Compound & Case & Theory & Remark & Intrinsic coercive field from the maximum slope of the switching path, forward [MV/cm] & Intrinsic E$_{c}$ from the steepest slope of the path (backward) [MV/cm] \\
\hline
cation-codoped polar orthorhombic HfO$_{2}$ containing Y (6.25% of cation sites) and Ta (6.25% of cation sites) & zero stress, one Hf$_{28}$Y$_{2}$Ta$_{2}$O$_{64}$ SQS supercell, coherent switching, oxygen moving across the cation planes, Pbcm pathway & DFT (LDA) & the same calculation in r2SCAN+rVV10 missed its lab check; real films switch at far lower fields & 18.5 & 18.6 \\
Ca-doped polar orthorhombic HfO$_{2}$ (Pca2₁) with Ca on 3.12% of cation sites and charge-compensating vacancies on 1.56% of O sites & film orientation (111), biaxial strain +1%, one Hf$_{31}$CaO$_{63}$ SQS, switching path: uniform, polar ↔ spacer layer swap & r²SCAN+rVV10 & this method missed its lab check; another path to the same state is lower; real films switch at far lower fields & 15.2 & 14.3 \\
GaN (wurtzite), Zn content 33.3% and Ta content 16.7% of cation sites & σ = 0, Ga$_{24}$Zn$_{16}$Ta$_{8}$N$_{48}$ SQS (one configuration), homogeneous P reversal, wurtzite → h-BN-like → inverted wurtzite & DFT (r2SCAN) & the same calculation in r2SCAN+rVV10 missed its lab check; real films switch at far lower fields & 18.8 & 22.8 \\
Gd-doped wurtzite Al$_{0.83}$Sc$_{0.17}$N with Gd on 12.5% of cation sites & σ = 0, Al$_{34}$Sc$_{8}$Gd$_{6}$N$_{48}$ SQS (one configuration), homogeneous P reversal, wurtzite → h-BN-like → inverted wurtzite & DFT (LDA) & the same calculation in r2SCAN+rVV10 missed its lab check; real films switch at far lower fields & 15.2 & 17.3 \\
polar orthorhombic (Pca21) Hf0.5Zr0.5O2 with Lu on 12.5% of the cation sites and Ta on 12.5% of the cation sites & stress-free, one quasi-random Hf12Zr12Lu4Ta4O64 cell, uniform polarization reversal through the tetragonal structure & r²SCAN+rVV10 & this method missed its lab check; real films switch at far lower fields & 12.7 & 13.5 \\
La–Ge co-doped polar o-phase Hf$_{0.5}$Zr$_{0.5}$O$_{2}$ (Pca2_1) with La on 6.25% and Ge on 3.12% of cation sites, compensated by vacancies on 1.56% of O sites & σ = 0, one Zr$_{15}$Hf$_{14}$La$_{2}$GeO$_{63}$ SQS supercell, coherent polarization reversal with polar/spacer layer exchange & DFT (r2SCAN) & the same calculation in r2SCAN+rVV10 missed its lab check; includes an atom's hop to another site; real films switch at far lower fields & 19.4 & 10.8 \\
B-doped wurtzite GaN with B on 4.17% of cation sites & (0001) thin film, in-plane biaxial strain +1%, one Ga$_{46}$B$_{2}$N$_{48}$ quasirandom supercell, homogeneous ferroelectric switching along the path through the planar h-BN-like configuration & DFT-PBEsol & the same calculation in r2SCAN+rVV10 missed its lab check; real films switch at far lower fields & 39.2 & 39.2 \\
polar orthorhombic (Pca21) Hf0.5Zr0.5O2 with La on 6.25% of the cation sites and Ta on 6.25% of the cation sites & stress-free, one quasi-random Hf14Zr14La2Ta2O64 cell, uniform polarization reversal with the polar and spacer layers swapping roles & DFT-PBEsol & the same calculation in r2SCAN+rVV10 missed its lab check; another path to the same state is lower; real films switch at far lower fields & 11.5 & 10.9 \\
polar Pca2₁ phase of Hf$_{0.5}$Zr$_{0.5}$O$_{2}$ with 6.25 cat.% Ti & film orientation (001), biaxial strain 0%, one Hf$_{15}$Zr$_{15}$Ti$_{2}$O$_{64}$ SQS, switching path: uniform, polar ↔ spacer layer swap & DFT (LDA) & the same calculation in r2SCAN+rVV10 missed its lab check; real films switch at far lower fields & 14.0 & 13.8 \\
Si-doped polar orthorhombic (Pca2_1) HfO$_{2}$ with Si on 3.12% of the cation sites and uncompensated vacancies on 3.12% of the O sites & fully relaxed, one Hf$_{31}$SiO$_{62}$ SQS, uniform switching through the tetragonal P4_2/nmc structure & DFT (LDA) & the same calculation in r2SCAN+rVV10 missed its lab check; the tetragonal structure is distorted; real films switch at far lower fields & 20.9 & 16.4 \\
Mg-doped polar orthorhombic ZrO$_{2}$ (Pca2₁) with Mg on 3.12% of cation sites and charge-compensating vacancies on 1.56% of O sites & (001) thin film, in-plane biaxial strain -1%, one Zr$_{31}$MgO$_{63}$ quasirandom supercell, homogeneous ferroelectric switching along the Pbcm path in which O²⁻ penetrates the cation planes & DFT (r2SCAN) & the same calculation in r2SCAN+rVV10 missed its lab check; real films switch at far lower fields & 14.4 & 14.4 \\
cation-codoped polar orthorhombic HfO$_{2}$ containing La (6.25% of cation sites) and Mo (3.12% of cation sites) & zero stress, one Hf$_{29}$La$_{2}$MoO$_{64}$ SQS supercell, coherent switching, oxygen moving across the cation planes, Pbcm pathway & DFT (LDA) & the same calculation in r2SCAN+rVV10 missed its lab check; real films switch at far lower fields & 18.7 & 18.5 \\
wurtzite Al$_{0.67}$Sc$_{0.33}$N alloyed with Be at 2.08% of the metal sites and O at 2.08% of the non-metal sites & σ = 0, Al$_{31}$Sc$_{16}$BeN$_{47}$O SQS (one configuration), homogeneous P reversal, wurtzite → h-BN-like → inverted wurtzite & r²SCAN+rVV10 & this method missed its lab check; real films switch at far lower fields & 12.1 & 13.0 \\
Sn-doped polar orthorhombic (Pca2_1) HfO$_{2}$ with Sn on 3.12% of the cation sites and uncompensated vacancies on 1.56% of the O sites & σ = 0, one Hf$_{31}$SnO$_{63}$ SQS supercell, coherent polarization reversal with polar/spacer layer exchange & DFT (r2SCAN) & the same calculation in r2SCAN+rVV10 missed its lab check; another path to the same state is lower; real films switch at far lower fields & 15.6 & 16.5 \\
polar orthorhombic (Pca21) Hf0.5Zr0.5O2 with Ce on 6.25% of the cation sites & (111) film at +3% biaxial strain, one quasi-random Hf15Zr15Ce2O64 cell, uniform polarization reversal through the tetragonal structure & DFT-PBEsol & the same calculation in r2SCAN+rVV10 missed its lab check; the tetragonal structure is no minimum here, so the path may pass by others; real films switch at far lower fields & 4.7 & 4.9 \\
polar orthorhombic HfO$_{2}$ (space group Pca2₁) & (011) film, ε$_{biax}$ = +3%, homogeneous ferroelectric switching, layer-swapping path (polar to spacer, spacer to polar) & DFT (r2SCAN) & the same calculation in r2SCAN+rVV10 missed its lab check; real films switch at far lower fields & 5.9 & 5.9 \\